Computed values

* lead sulfide (PbS), (001) film, about 12 Å thick, with Hg for the outermost Pb: r²SCAN+rVV10 density of states within about 0.2 eV of the Fermi level 0.369 states/eV per atom
* tetragonal lead titanate, bismuth at the titanium position, 25% Bi: LDA net spin moment of the cell 1 μB, largest spin moment on one atom 0.227 μB
* trigonal MoSeTe (P-3m1), sheet, 3 layers: PBE+D2 theoretical band gap 0.47 eV
* hafnium trisulfide (HfS3), sheet: PBEsol lattice constant a 3.567 Å, lattice constant b 5.040 Å, mean distance to the nearest neighbour 2.331 Å, height between the outermost atoms 5.823 Å, mean distance from Hf to its 8 nearest neighbours 2.600 Å
* tetragonal ordered Cd0.4Zn0.6Te (I-4m2): PBEsol elastic constant C13 38.54 GPa, elastic constant C33 64.06 GPa, elastic constant C44 25.43 GPa
* tetragonal CuSn2Zr (P4/nmm): PBEsol (remark: without LO-TO splitting) highest zone-center phonon 206 cm⁻¹
* orthorhombic NiPtSi2(100) surface (Pmn2_1), 7.0 Å film: rVV10 work function 5.01 eV
* trigonal platinum disulfide (PtS2) (P-3m1), sheet, 4 layers: r2SCAN theoretical smallest direct gap 1.130 eV